First-principles data

* pristine β-Ga2O3(010), Cl atom (bonded to Si, and to Ga of the surface) of intact adsorbed SiMe3Cl, coverage 0.73 per nm²: r²SCAN ΔSCF on r²SCAN+rVV10 geometries (remark: its lab check passed, but had no case like this; the surface is metastable, as it has a lower form; at best metastable, as a reacted form is lower) Cl 2p3/2 core-level binding energy (CLBE, from the surface's pre-adsorption vacuum level, aligned to one measured peak) 206.31 eV
* TiN(111) with a full NH adlayer extending the nitrogen sublattice, Cl atom (in Cl2Ti; bonded to Ti; accepting an H bond from N; one of 2 alike) of the adsorbed product of the step N-TiCl3* + H → N-TiCl2* + HCl (earlier: TiCl4 binds at N-H and loses Cl as HCl), coverage 1.08 per nm²: r²SCAN ΔSCF on r²SCAN+rVV10 geometries (remark: its lab check passed, but had no case like this; an idealized termination; the product may have lower forms) Cl 2p3/2 binding energy (referenced to the Fermi level, calibrated to one measured line) 198.38 eV
* amorphous Si3N4 with 4.3 F and 4.3 NH per nm², Cl atom (bonded to Hf; one of 4 alike) of intact adsorbed HfCl4, coverage 0.86 per nm²: PBEsol ΔSCF on r²SCAN+rVV10 geometries (remark: its lab check passed, but had no case like this; one small patch, and a learned potential made the glass; the surface is metastable, as it has a lower form) Cl 2p3/2 core-level binding energy (CLBE, from the surface's pre-adsorption vacuum level, aligned to one measured peak) 203.92 eV
* bare Mo(110), Cl atom (bonded to 3 Mo of the surface) of reacted WOCl4 (split into Cl3OW (on Mo) and Cl (on Mo)), coverage 0.89 per nm²: RPBE ΔSCF on r²SCAN+rVV10 geometries (remark: its lab check passed, but had no case like this; other products may be lower) Cl 2p3/2 binding energy (referenced to the Fermi level, calibrated to one measured line) 199.39 eV
* OH/H-terminated AlN(10-10) (one OH on each top-layer Al, one H on each top-layer N), Cl atom (bonded to Si; accepting an H bond from N; one of 2 alike) of intact adsorbed SiH2Cl2, coverage 1.08 per nm²: PBEsol ΔSCF on r²SCAN+rVV10 geometries (remark: its lab check passed, but had no case like this; the surface is metastable, as it has a lower form) Cl 2p3/2 core-level binding energy (CLBE, from the surface's pre-adsorption vacuum level, aligned to one measured peak) 203.16 eV
* bare (101) surface of anatase TiO2, Cl atom (bonded to Al, and to Ti of the surface) of intact adsorbed AlMe2Cl, coverage 0.86 per nm²: HSE06 ΔSCF on r²SCAN+rVV10 geometries (remark: its lab check passed, but had no case like this) Cl 2p3/2 core-level binding energy (CLBE, from the surface's pre-adsorption vacuum level, aligned to one measured peak) 204.03 eV
* bare 4H-SiC(11-20), Cl atom (bonded to Si of the surface) of reacted BCl3 (split into BCl2 (on C and Si) and Cl (on Si)), coverage 0.93 per nm²: PBEsol ΔSCF on r²SCAN+rVV10 geometries (remark: its lab check passed, but had no case like this; other products may be lower) Cl 2p3/2 core-level binding energy (CLBE, from the surface's pre-adsorption vacuum level, aligned to one measured peak) 204.21 eV
* clean (001)-oriented C54 TiSi2 surface, Cl atom (in CH3Cl2Si; bonded to Si, and to Ti of the surface; one of 2 alike) of reacted SiMeCl3 (split into CH3Cl2Si (on Si and Ti) and Cl (on Ti)), coverage 0.64 per nm²: r²SCAN ΔSCF on r²SCAN+rVV10 geometries (remark: its lab check passed, but had no case like this; the thin slab distorts; the surface is metastable, as it has a lower form; other products may be lower) Cl 2p3/2 binding energy (referenced to the Fermi level, calibrated to one measured line) 200.20 eV